formula & system & theory & remark & result \\
\hline
dimerized Ge(100)-(2×1) with one terminal Ge-H bond per dimer atom & etch step Br2(g) → Br (on a further H) + Br (on the site's own Ge and its neighbour Ge), with the surface's Ge-Ge (the named bond) and Ge-H parted, which frees HBr (the first reaction of Br2 near the Ge-Ge dimer bond of (*Ge)2(*GeH)GeBr), simulation box with 1.28 nm² in-plane area & r2SCAN+rVV10 & - & ZPE correction to the activation energy from the adsorbed state -0.01 eV; ZPE(TS) − ZPE(separated reactants) 0.00 eV; ΔZPE for reactant adsorption 0.01 eV; ZPE correction to ΔE_rxn (product relative to separated reactants) 0.02 eV \\
bare IrO2(110) surface & etch step *Ir + *OH + HF(g) → *Ir-F + H2O(g) (HF turning OH into H2O; once the site has reacted with 1 HF), periodic surface cell, 1.20 nm² in area & r2SCAN+rVV10 & the saddle covers only part of the step & zero-point correction to the activation barrier from the adsorbed state 0.03 eV; zero-point correction to the apparent activation barrier, measured from the separated reactants 0.11 eV \\
pristine W(110) surface & reaction ZnEt* → Zn* + Et* (further dissociation; following ZnEt2 → ZnEt* + Et*; the grafted Zn is bonded to three W of the surface), slab model with a 1.13 nm² lateral cell & r2SCAN+rVV10 & the saddle may be that of another motion & zero-point correction to the activation barrier -0.04 eV \\
bare (-111) surface of monoclinic ZrO2 & ligand transfer O* + BF3 → O-BF2* + F*, which hands F to a top Zr atom (originally bonded to 6 O), periodic surface cell, 1.33 nm² in area & r2SCAN+rVV10 & the saddle covers only a later part of the step & zero-point correction to the activation barrier from the adsorbed state -0.02 eV; zero-point correction to the apparent activation barrier, measured from the separated reactants 0.03 eV \\
pristine Nb(110) surface & etch step CH3F(g) → CH3 (on 3 Nb) + F (on 3 Nb) (CH3F breaking its C-F bond), periodic surface cell, 1.23 nm² in area & r2SCAN+rVV10 & - & zero-point correction to the activation barrier from the adsorbed state -0.10 eV; zero-point correction to the apparent activation barrier, measured from the separated reactants -0.07 eV; ΔZPE of adsorption before reaction 0.03 eV; ZPVE correction to ΔE_rxn (product relative to separated reactants) -0.10 eV \\
hydroxylated rutile SnO2(110), with 4.7 terminal OH and 4.7 bridging OH per nm² & reaction O-H* + O-Sn(OMe)3* → (O)2Sn(OMe)2* + MeOH (later ligand exchange; following O-H* + Sn(OMe)4 → O-Sn(OMe)3* + MeOH; the grafted Sn is bonded to one O and one OH of the surface), 1.29 nm² cell & r2SCAN+rVV10 & sensitive to the slab's thickness; the starting surface has a lower form & zero-point correction to the activation barrier -0.10 eV; zero-point vibrational energy (ZPVE) correction to the reaction energy for forming the separated products -0.05 eV \\
hydroxylated β-Ga2O3(010), with 5.8 terminal OH and 5.8 bridging OH per nm² & reaction O-Ga(NMe2)2* + H2O → O-Ga(NMe2)(OH)* + HNMe2 (co-reactant's ligand exchange; following O-H* + Ga(NMe2)3 → O-Ga(NMe2)2* + HNMe2; the grafted Ga is bonded to one O and one OH of the surface), 1.37 nm² cell & r2SCAN+rVV10 & the saddle covers only a later part of the step & zero-point energy correction to the activation energy from the adsorbed state -0.07 eV; ΔZPE of the transition state relative to the separated reactants 0.06 eV \\
β-Si3N4(0001) functionalized with 6.0 NH2 and 6.0 NH per square nanometer & reaction N-Zr(C5H5)(NMe2)2* + NH3 + NH3 → N-Zr(C5H5)(NH2)(NMe2)* + HNMe2 + NH3 (co-reactant's ligand exchange; following N-H* + ZrCp(NMe2)3 → N-Zr(C5H5)(NMe2)2* + HNMe2; the grafted Zr is bonded to one NH of the surface), simulation box cross-sectional area: 1.50 nm2 & r2SCAN+rVV10 & - & zero-point energy correction to the activation barrier from the adsorbed state -0.13 eV; zero-point energy of the transition state relative to that of the isolated reactants 0.05 eV; zero-point correction to the co-adsorption energy of both molecules before reaction 0.18 eV; ΔE_ZPE of reaction, separated products minus separated reactants 0.02 eV \\
silanol-terminated SiO2(101) in the α-cristobalite structure, αOH = 4.9 OH/nm² (single silanols only) & reaction O-SiMe3* + Ta(NMe2)5 → O-Ta(NMe2)4* + SiMe3(NMe2) (inhibitor's displacement; following O-H* + SiMe3(NMe2) → O-SiMe3* + HNMe2; the grafted Si is bonded to one O of the surface), slab model with a 1.63 nm² lateral cell & r2SCAN+rVV10 & the saddle covers only part of the step & zero-point energy correction to the activation energy from the adsorbed state -0.04 eV; ΔZPE of the transition state relative to the separated reactants -0.04 eV \\
Re(0001) with a terrace Cl coverage of 1.0 nm⁻² & etch step *ReO3 + *Cl → ReO3Cl(g) (the Re is an adatom, and takes Cl from the terrace), periodic surface cell, 1.05 nm² in area & r2SCAN+rVV10 & the saddle covers only part of the step & zero-point correction to the activation barrier 0.00 eV \\
bare NiO(100) surface & etch step SOCl2(g) → Cl (on 1 Ni) + SOCl (on 2 Ni and 1 O), with the surface's Ni-O parted (SOCl2 breaking its S-Cl bond), periodic surface cell, 1.38 nm² in area & r2SCAN+rVV10 & no Hubbard U; the path starts from an adduct; the saddle covers only a later part of the step; the saddle may be that of another motion & zero-point vibrational energy correction to the reaction barrier from the path's starting geometry -0.02 eV \\
(100) facet of LiF & ligand transfer F* + B(NMe2)3 → NMe2* + BF(NMe2)2, which hands NMe2 to a top Li atom (originally bonded to 5 F), periodic surface cell, 1.18 nm² in area & r2SCAN+rVV10 & the saddle may be that of another motion & zero-point correction to the activation barrier from the adsorbed state -0.02 eV; zero-point correction to the apparent activation barrier, measured from the separated reactants -0.02 eV \\
NH2/OH/NH-terminated a-Si2N2O (1.7, 3.4 and 3.4 groups/nm², respectively) & etch step (*NH)(*O)SiF2 + HF(g) + H2O(g) → (*NH)SiF3 + *OH + H2O(g) (HF breaking the Si-O back bond, with H2O as the proton's relay; once the site has reacted with 1 HF), the Si atom with initial neighbours F 1.58 Å, F 1.60 Å, O 1.62 Å, N 1.68 Å, cleaving its 1.62 Å bond, 1.18 nm² slab cell & r2SCAN+rVV10 & one patch of a glass that a learned potential made; one site of one small amorphous model; the saddle covers only a later part of the step; the surface is metastable, as it has a lower form & ZPE correction to the activation energy from the adsorbed state 0.08 eV; ZPE(TS) − ZPE(separated reactants) 0.21 eV \\
α-AlF3(11-20) slab & ligand transfer F* + SiCl4 → Cl* + SiFCl3, which hands Cl to a top Al atom (originally bonded to 5 F), periodic surface cell, 1.39 nm² in area & r2SCAN+rVV10 & - & zero-point correction to the activation barrier from the adsorbed state 0.00 eV; zero-point correction to the apparent activation barrier, measured from the separated reactants 0.03 eV; ΔZPE of adsorption before reaction 0.03 eV; ZPE(separated products) − ZPE(separated reactants) 0.00 eV \\
Al2O3(1-102) (α phase, clean surface) & etch step *Al + *OH + HCl(g) → *Al-Cl + H2O(g) (HCl turning OH into H2O; once the site has reacted with 1 HCl), simulation box with 1.22 nm² in-plane area & r2SCAN+rVV10 & the saddle covers only a later part of the step & ZPE correction to the activation energy from the adsorbed state -0.05 eV; ZPE(TS) − ZPE(separated reactants) 0.01 eV \\
Cl-terminated Si0.5Ge0.5(100)-(2×1) with one Cl per dimer atom & etch step (*Ge)2GeCl2 → the surface without it + GeCl2(g) (GeCl2 leaving; once the site has reacted with 1 HCl), at the Ge that starts bonded to Cl at 2.17, Cl at 2.18, Ge at 2.45 and Ge at 2.46 Å, whose 2.45 Å bond breaks, whose 2.46 Å bond breaks, 1.22 nm² cell & r2SCAN+rVV10 & includes the strain of a crowded layer; one random arrangement of the alloy & zero-point correction to the activation barrier -0.06 eV; zero-point energy correction to ΔE_rxn, products separated -0.07 eV \\
otherwise clean adatom-terminated Ge(111)(2×2) & reaction I* + H* → HI(g) (recombinative desorption) at an adatom and the nearest rest atom (Ge-I and Sn-H), slab model with a 1.66 nm² lateral cell & r2SCAN+rVV10 & the saddle may be that of another motion & zero-point correction to the activation barrier -0.05 eV \\
clean Ge0.875Sn0.125(001)-(2×1) at the in-plane lattice constant of Ge (−1.9% strain) & reaction SiH3CH3(g) → SiH2CH3* + H* (dissociative adsorption) at the two atoms of one dimer (bare Ge and bare Ge), slab model with a 2.56 nm² lateral cell & r2SCAN+rVV10 & one random arrangement of the alloy & zero-point energy correction to the activation energy from the adsorbed state -0.04 eV; ΔZPE of the transition state relative to the separated reactants -0.02 eV; zero-point correction to E_ads before reaction 0.02 eV; ZPE(product) − ZPE(separated reactants) 0.02 eV \\
InAs (110) surface, otherwise clean & reaction In(CH3)2* → InCH3* + CH3* (decomposition of an adsorbed fragment; the group's CH3 moves to a surface In atom that is three or more bonds from its site, and its In atom bonds to a surface In atom that is bonded to its site) at two bonded surface atoms (In-CH3 and As-In(CH3)2), slab model with a 1.57 nm² lateral cell & r2SCAN+rVV10 & - & zero-point correction to the activation barrier -0.01 eV; zero-point energy correction to the reaction energy 0.00 eV \\
fluorinated rutile GeO2(110) slab with a terminal F density of 5.6 nm⁻² and a bridging F density of 5.6 nm⁻² & etch step *GeF2 + *O + HF(g) + HF(g) → *GeF2-F + *O-H + HF(g) (HF splitting its H-F bond over GeF2 and O, with a second HF as the proton's relay), one Ge whose initial neighbour distances are O 1.84, O 1.84, O 1.86, O 1.86, F 1.92, F 1.92 Å, in a 1.07 nm² cell & r2SCAN+rVV10 & sensitive to the slab's thickness & ZPE correction to the activation energy from the adsorbed state -0.06 eV; ZPE(TS) − ZPE(separated reactants) 0.09 eV; zero-point energy correction to the co-adsorption energy of the two reactant molecules 0.15 eV \\
bixbyite-structure In2O3(111) surface hydroxylated with 3.4 bridge-bonded OH per nm² & reaction O-H* + MgCp2 → O-Mg(C5H5)* + CpH (first ligand exchange), slab model with a 1.78 nm² lateral cell & r2SCAN+rVV10 & - & zero-point energy correction to the activation energy from the adsorbed state -0.13 eV; ΔZPE of the transition state relative to the separated reactants -0.13 eV; zero-point correction to E_ads before reaction 0.00 eV; ZPE contribution to the overall reaction energy, with reactants and products both at infinite separation -0.02 eV \\
clean GaSb(110) & reaction Te(C2H5)2(g) → TeC2H5* + C2H5* (dissociative adsorption; TeC2H5 goes to the Sb atom and C2H5 to the Ga atom) at two bonded surface atoms (bare Ga and bare Sb), 1.58 nm² cell & r2SCAN+rVV10 & - & zero-point energy correction to the activation energy from the adsorbed state -0.08 eV; ΔZPE of the transition state relative to the separated reactants -0.07 eV; zero-point correction to E_ads before reaction 0.01 eV; ZPE(product) − ZPE(separated reactants) -0.01 eV \\
clean Ge(001)-(2×1) & reaction SiH4(g) → SiH3* + H* (dissociative adsorption; SiH3 goes to the Ge atom and H to the B atom) at the two atoms of one dimer (bare Ge and bare B), slab model with a 2.56 nm² lateral cell & r2SCAN+rVV10 & the saddle covers only a later part of the step & zero-point vibrational correction to Ea, from the start of the path -0.01 eV; ΔZPE of the transition state relative to the separated reactants 0.06 eV \\